{"formula": "C", "sg": "Fd-3m", "case": "interstitial Cu, charge +1, no free-carrier scattering", "xc": "r2SCAN + T-matrix and Boltzmann transport", "remark": "this method missed its lab check on dopants that give free carriers; may not be converged in the phonon mesh; rough, as a distortion around the defect is nearly unstable", "lattice thermal conductivity at 300 K (1e17 defects/cm³) [W/(m K)]": 2270, "lattice thermal conductivity at 300 K (1e18 defects/cm³) [W/(m K)]": 2070, "lattice thermal conductivity at 300 K (1e19 defects/cm³) [W/(m K)]": 1200, "lattice thermal conductivity at 300 K (1e20 defects/cm³) [W/(m K)]": 282, "lattice thermal conductivity at 300 K (1e21 defects/cm³) [W/(m K)]": 45.8}
{"formula": "corundum (aluminum(III) oxide)", "case": "Ni substitutional on Al (Ni_Al), defect conc. 1E20/cm3, q = -1, 2 unpaired e⁻, directional avg., excl. free-carrier scattering", "xc": "r2SCAN + T-matrix and Boltzmann transport", "remark": "this method missed its lab check on dopants that give free carriers; the defect's scattering is probably a little low; leaves out scattering by the defect's spin or reorientation", "lattice thermal conductivity at 300 K (with only the defect's force-constant change) [W/(m K)]": 37.5}
{"formula": "β-Ga2O3", "sg": "C2/m", "case": "interstitial Li, charge +1, no free-carrier scattering, 1e20 defects/cm³, axes b < c < a", "xc": "r2SCAN + T-matrix and Boltzmann transport", "remark": "this method missed its lab check on dopants that give free carriers; the defect's scattering is probably a little low", "lattice thermal conductivity at 300 K (along a) [W/(m K)]": 12.6, "lattice thermal conductivity at 300 K (along b) [W/(m K)]": 19.9, "lattice thermal conductivity at 300 K (perpendicular to a and b) [W/(m K)]": 16.3}
{"formula": "germanium", "case": "substitutional O (O_Ge), charge state -2, O relaxed off-center, resembling an interstitial–vacancy pair, free-carrier scattering neglected", "xc": "r2SCAN + T-matrix and Boltzmann transport", "remark": "this method missed its lab check on dopants that give free carriers; rough, as its electronic state depends on the k-points; rough, as an atom is too loosely held to be harmonic; sensitive to a small gap between the defect's levels", "lattice thermal conductivity at 300 K (1e17 defects/cm³) [W/(m K)]": 60.1, "lattice thermal conductivity at 300 K (1e18 defects/cm³) [W/(m K)]": 57.8, "lattice thermal conductivity at 300 K (1e19 defects/cm³) [W/(m K)]": 46.5, "lattice thermal conductivity at 300 K (1e20 defects/cm³) [W/(m K)]": 23.0}
{"formula": "beta-trisilicon tetranitride", "sg": "P63/m", "case": "Ti substitutional on Si (Ti_Si), charge state 0, orientational average", "xc": "PBEsol (partly with r2SCAN force constants) + T-matrix and Boltzmann transport", "remark": "the same calculation in r2SCAN missed its lab check; this method makes the pure crystal's conductivity far too high", "lattice thermal conductivity at 300 K (1e17 defects/cm³) [W/(m K)]": 163, "lattice thermal conductivity at 300 K (1e18 defects/cm³) [W/(m K)]": 161, "lattice thermal conductivity at 300 K (1e19 defects/cm³) [W/(m K)]": 144, "lattice thermal conductivity at 300 K (1e20 defects/cm³) [W/(m K)]": 88.3, "lattice thermal conductivity at 300 K (1e21 defects/cm³) [W/(m K)]": 35.5}
{"formula": "rhombohedral IGZO", "sg": "R3m", "case": "Sn substitutional on Ga (Sn_Ga), ordered host, defect charge +1, carrier scattering of phonons omitted, direction-averaged", "xc": "HSE06 (partly with r2SCAN force constants) + T-matrix and Boltzmann transport", "remark": "the same calculation in r2SCAN missed its lab check on dopants that give free carriers; the defect's scattering is probably a little low; the real, disordered material conducts heat much less well", "lattice thermal conductivity at 300 K (1e17 defects/cm³) [W/(m K)]": 25.4, "lattice thermal conductivity at 300 K (1e18 defects/cm³) [W/(m K)]": 25.4, "lattice thermal conductivity at 300 K (1e19 defects/cm³) [W/(m K)]": 25.2, "lattice thermal conductivity at 300 K (1e20 defects/cm³) [W/(m K)]": 23.8, "lattice thermal conductivity at 300 K (1e21 defects/cm³) [W/(m K)]": 17.7}
{"formula": "zinc blende aluminum monophosphide", "case": "C substitutional on P (C_P), charge state -1, free-carrier scattering neglected, defect concentration 1 × 10²⁰ cm⁻³", "xc": "r2SCAN + T-matrix and Boltzmann transport", "remark": "this method missed its lab check on dopants that give free carriers", "lattice thermal conductivity at 300 K (with only the defect's mass change) [W/(m K)]": 90.5}
{"formula": "4H-SiC", "sg": "P63mc", "case": "interstitial Al, 4H polytype, charge +3, no free-carrier scattering, 1e20 defects/cm³, averaged over directions", "xc": "HSE06 (partly with r2SCAN force constants) + T-matrix and Boltzmann transport", "remark": "the same calculation in r2SCAN missed its lab check on dopants that give free carriers; the defect's scattering is probably a little low", "lattice thermal conductivity at 300 K (with only the defect's force-constant change, as if it had no mass) [W/(m K)]": 317}
{"formula": "zinc monoxide", "case": "Se substitutional on O (Se_O), neutral defects, 1 × 10²⁰ cm⁻³, directionally averaged", "xc": "PBEsol (partly with r2SCAN force constants) + T-matrix and Boltzmann transport", "remark": "the same calculation in r2SCAN missed its lab check", "lattice thermal conductivity at 300 K (free paths limited by boundaries to 20 nm) [W/(m K)]": 8.68, "lattice thermal conductivity at 300 K (free paths limited by boundaries to 100 nm) [W/(m K)]": 15.1, "lattice thermal conductivity at 300 K (free paths limited by boundaries to 1000 nm) [W/(m K)]": 22.2}
{"formula": "elemental silicon", "case": "substitutional Tl (Tl_Si), charge state -1, free-carrier scattering neglected, defect concentration 1 × 10²⁰ cm⁻³", "xc": "HSE06 (partly with r2SCAN force constants) + T-matrix and Boltzmann transport", "remark": "the same calculation in r2SCAN missed its lab check on dopants that give free carriers", "lattice thermal conductivity at 300 K (free paths limited by boundaries to 20 nm) [W/(m K)]": 13.6, "lattice thermal conductivity at 300 K (free paths limited by boundaries to 100 nm) [W/(m K)]": 26.4, "lattice thermal conductivity at 300 K (free paths limited by boundaries to 1000 nm) [W/(m K)]": 38.5}
{"formula": "monoclinic zirconium(IV) oxide", "sg": "P21/c", "case": "Al substitutional on Zr (Al_Zr), charge state -1, free-carrier scattering neglected, directionally averaged", "xc": "PBEsol (partly with r2SCAN force constants) + T-matrix and Boltzmann transport", "remark": "the same calculation in r2SCAN missed its lab check on dopants that give free carriers; the defect's scattering is probably a little low; the host's anharmonic force constants fit less well than usual", "lattice thermal conductivity at 300 K (1e17 defects/cm³) [W/(m K)]": 10.7, "lattice thermal conductivity at 300 K (1e18 defects/cm³) [W/(m K)]": 10.7, "lattice thermal conductivity at 300 K (1e19 defects/cm³) [W/(m K)]": 10.6, "lattice thermal conductivity at 300 K (1e20 defects/cm³) [W/(m K)]": 9.49, "lattice thermal conductivity at 300 K (1e21 defects/cm³) [W/(m K)]": 5.88}
{"formula": "cassiterite (tin(IV) oxide)", "case": "Nb substitutional on Sn (Nb_Sn), defects of charge +1 at 1×10²⁰ cm⁻³, no scattering by free electrons or holes, mean over crystal directions", "xc": "r2SCAN + T-matrix and Boltzmann transport", "remark": "this method missed its lab check on dopants that give free carriers; the defect's scattering is probably a little low; the change in the bonds probably reaches beyond the atoms calculated", "lattice thermal conductivity at 300 K (free paths limited by boundaries to 20 nm) [W/(m K)]": 11.0, "lattice thermal conductivity at 300 K (free paths limited by boundaries to 100 nm) [W/(m K)]": 20.7, "lattice thermal conductivity at 300 K (free paths limited by boundaries to 1000 nm) [W/(m K)]": 32.5}
{"formula": "zinc blende boron nitride", "case": "F at an interstitial site (F_i), charge state +1, free-carrier scattering neglected, defect concentration 1 × 10²⁰ cm⁻³", "xc": "PBEsol (partly with r2SCAN force constants) + T-matrix and Boltzmann transport", "remark": "the same calculation in r2SCAN missed its lab check on dopants that give free carriers; the defect's scattering is probably a little low; from a small supercell, whose images affect the defect strongly", "lattice thermal conductivity at 300 K (with only the defect's force-constant change, as if it had no mass) [W/(m K)]": 512}
{"formula": "magnesium monoxide", "case": "C substitutional on O (C_O), charge state -2, free-carrier scattering neglected, defect concentration 1 × 10²⁰ cm⁻³", "xc": "HSE06 (partly with r2SCAN force constants) + T-matrix and Boltzmann transport", "remark": "the same calculation in r2SCAN missed its lab check on dopants that give free carriers; the defect's scattering is probably a little low", "lattice thermal conductivity at 300 K (free paths limited by boundaries to 20 nm) [W/(m K)]": 16.8, "lattice thermal conductivity at 300 K (free paths limited by boundaries to 100 nm) [W/(m K)]": 27.1, "lattice thermal conductivity at 300 K (free paths limited by boundaries to 1000 nm) [W/(m K)]": 37.5}
{"formula": "bromellite (beryllium monoxide)", "case": "Sb substitutional on Be (Sb_Be), charge state +1, free-carrier scattering neglected, directionally averaged", "xc": "HSE06 (partly with r2SCAN force constants) + T-matrix and Boltzmann transport", "remark": "the same calculation in r2SCAN missed its lab check on dopants that give free carriers; the defect's scattering is probably a little low", "lattice thermal conductivity at 300 K (1e17 defects/cm³) [W/(m K)]": 381, "lattice thermal conductivity at 300 K (1e18 defects/cm³) [W/(m K)]": 370, "lattice thermal conductivity at 300 K (1e19 defects/cm³) [W/(m K)]": 297, "lattice thermal conductivity at 300 K (1e20 defects/cm³) [W/(m K)]": 115, "lattice thermal conductivity at 300 K (1e21 defects/cm³) [W/(m K)]": 20.6}
{"formula": "aluminium antimonide", "case": "Ge substitutional on Al (Ge_Al), charge state +1, free-carrier scattering neglected", "xc": "r2SCAN + T-matrix and Boltzmann transport", "remark": "this method missed its lab check on dopants that give free carriers; the defect's scattering is probably a little low", "lattice thermal conductivity at 300 K (1e17 defects/cm³) [W/(m K)]": 62.8, "lattice thermal conductivity at 300 K (1e18 defects/cm³) [W/(m K)]": 62.4, "lattice thermal conductivity at 300 K (1e19 defects/cm³) [W/(m K)]": 59.0, "lattice thermal conductivity at 300 K (1e20 defects/cm³) [W/(m K)]": 42.3, "lattice thermal conductivity at 300 K (1e21 defects/cm³) [W/(m K)]": 18.7}
{"formula": "bixbyite diindium trioxide", "sg": "Ia-3", "case": "Al substitutional on In (Al_In), In position of site symmetry S6, defect charge +2, defect density 1E20/cm³, electron-phonon scattering not included", "xc": "HSE06 (partly with r2SCAN force constants) + T-matrix and Boltzmann transport", "remark": "the same calculation in r2SCAN missed its lab check on dopants that give free carriers; rough, as an atom is too loosely held to be harmonic", "lattice thermal conductivity at 300 K (with only the defect's mass change) [W/(m K)]": 12.3}
{"formula": "zinc blende GeSi", "sg": "F-43m", "case": "Er substitutional on Si (Er_Si), ordered approximant, charge state q = -1, with Er off-centering, 1 x 10^20 defects per cm³, electron–phonon scattering not included", "xc": "r2SCAN + T-matrix and Boltzmann transport", "remark": "this method missed its lab check on dopants that give free carriers; the real, disordered material conducts heat much less well; rough, as an atom is too loosely held to be harmonic", "lattice thermal conductivity at 300 K (free paths limited by boundaries to 20 nm) [W/(m K)]": 6.59, "lattice thermal conductivity at 300 K (free paths limited by boundaries to 100 nm) [W/(m K)]": 11.4, "lattice thermal conductivity at 300 K (free paths limited by boundaries to 1000 nm) [W/(m K)]": 15.3}
{"formula": "gallium(III) antimonide", "case": "B substitutional on Sb (B_Sb), charge state -2, free-carrier scattering neglected, defect concentration 1 × 10²⁰ cm⁻³", "xc": "HSE06 (partly with r2SCAN force constants) + T-matrix and Boltzmann transport", "remark": "the same calculation in r2SCAN missed its lab check on dopants that give free carriers; the defect's scattering is probably a little low", "lattice thermal conductivity at 300 K (free paths limited by boundaries to 20 nm) [W/(m K)]": 3.66, "lattice thermal conductivity at 300 K (free paths limited by boundaries to 100 nm) [W/(m K)]": 7.59, "lattice thermal conductivity at 300 K (free paths limited by boundaries to 1000 nm) [W/(m K)]": 15.8}
{"formula": "aluminium nitride", "case": "Sb substitutional on Al (Sb_Al), defects of charge +2 at 1×10²⁰ cm⁻³, no scattering by free electrons or holes, mean over crystal directions", "xc": "r2SCAN + T-matrix and Boltzmann transport", "remark": "this method missed its lab check on dopants that give free carriers; the defect's scattering is probably a little low", "lattice thermal conductivity at 300 K (with only the defect's force-constant change) [W/(m K)]": 262}
{"formula": "gallium mononitride", "case": "vacancy on the Ga sublattice, charge state -3, free-carrier scattering neglected, directionally averaged", "xc": "PBEsol (partly with r2SCAN force constants) + T-matrix and Boltzmann transport", "remark": "the same calculation in r2SCAN missed its lab check on dopants that give free carriers; the defect's scattering is probably a little low; a lower structure may have been missed; this charge state may not be the stable one", "lattice thermal conductivity at 300 K (1e17 defects/cm³) [W/(m K)]": 224, "lattice thermal conductivity at 300 K (1e18 defects/cm³) [W/(m K)]": 218, "lattice thermal conductivity at 300 K (1e19 defects/cm³) [W/(m K)]": 177, "lattice thermal conductivity at 300 K (1e20 defects/cm³) [W/(m K)]": 84.2, "lattice thermal conductivity at 300 K (1e21 defects/cm³) [W/(m K)]": 26.6}
{"formula": "gallium monophosphide", "case": "vacancy on the Ga sublattice, charge state -3, free-carrier scattering neglected, defect concentration 1 × 10²⁰ cm⁻³", "xc": "r2SCAN + T-matrix and Boltzmann transport", "remark": "this method missed its lab check on dopants that give free carriers; the defect's scattering is probably a little low; the change in the bonds probably reaches beyond the atoms calculated; a lower structure may have been missed; this charge state may not be the stable one", "lattice thermal conductivity at 300 K (free paths limited by boundaries to 20 nm) [W/(m K)]": 5.39, "lattice thermal conductivity at 300 K (free paths limited by boundaries to 100 nm) [W/(m K)]": 10.3, "lattice thermal conductivity at 300 K (free paths limited by boundaries to 1000 nm) [W/(m K)]": 18.4}
{"formula": "cubic BAs", "sg": "F-43m", "case": "Mo on B's site, charge -1, no free-carrier scattering, 1e20 defects/cm³", "xc": "HSE06 (partly with r2SCAN force constants) + T-matrix and Boltzmann transport", "remark": "the same calculation in r2SCAN missed its lab check on dopants that give free carriers; from a small supercell, whose images affect the defect strongly", "lattice thermal conductivity at 300 K (free paths limited by boundaries to 20 nm) [W/(m K)]": 17.6, "lattice thermal conductivity at 300 K (free paths limited by boundaries to 100 nm) [W/(m K)]": 42.9, "lattice thermal conductivity at 300 K (free paths limited by boundaries to 1000 nm) [W/(m K)]": 76.6}
{"formula": "zinc-blende InP", "sg": "F-43m", "case": "Au on In's site, neutral, 2 unpaired electrons", "xc": "PBEsol (partly with r2SCAN force constants) + T-matrix and Boltzmann transport", "remark": "the same calculation in r2SCAN missed its lab check; leaves out scattering by the defect's spin or reorientation; rough, as it's largely extrapolated to long waves; from a small supercell, whose images affect the defect strongly; sensitive to a small gap between the defect's levels", "lattice thermal conductivity at 300 K (1e21 defects/cm³) [W/(m K)]": 4.66}